Computed values

crystal; symmetry; functional; α_sol (flat surface) [%]; −Re(ε)/Im(ε) at a wavelength of 532 nm; reflectance at 532 nm [%]; visible light transmittance of a film 10 nm thick [%]; variation of reflectance R with polarisation at 532 nm [points]
SrPb2Sn; P3m1; r2SCAN; 25; 1.09; 75; 19; 4